DFT results

Q: What does r²SCAN give for BaCuCmO2(BO3) [P4bm]?
A: The total magnetic moment is 0.00 μB per formula unit.